First-principles data

PBEsol run on rock-salt LaSe in Fm-3m, at 3 GPa finished: theoretical band gap = 0.0 eV [experiment: LaSe (NaCl type, Fm-3m) at ambient pressure: band gap 0 eV (a metal, no gap)]
PBE run on tetragonal Sr2HfZrO6 in I4/m, no. 87 finished: theoretical band gap = 4.0 eV
GW (G₀W₀@PBE) run on hexagonal La2O3 in P-3m1, +3% biaxial strain in the (0001) plane finished: theoretical band gap = 4.9 eV [experiment: unstrained La2O3 (P-3m1): band gap 5.4 eV]
r2SCAN run on tetragonal Sb2AlAs3 in I-4m2, no. 119 finished: theoretical band gap = 0.0 eV